DFT results

Calculations on P4/mmm TiAl(101) on P21 HfZrO4(10-2) [ferroelectric hafnia (210)] with r2SCAN+rVV10 yield a d$_{min}$ (film–substrate) of 2.06 Å and an interface dipole Δ of 1.17 eV.
Calculations on Im-3m Nb(110) on R-3m GeSb2Te4(0001) with r2SCAN+rVV10 yield a d$_{min}$ (film–substrate) of 2.74 Å and an interface dipole Δ of 0.16 eV.
With r2SCAN+rVV10, we obtain for I4/mcm TiSb2(112) on P42/mnm MgF2(101) a d$_{min}$ (film–substrate) of 2.17 Å and an interface dipole Δ of 0.62 eV.
Calculations on Fm-3m Pd(111) on R-3 ZnTiO3(10-14) with r2SCAN+rVV10 yield a d$_{min}$ (film–substrate) of 2.00 Å and an interface dipole Δ of -0.17 eV.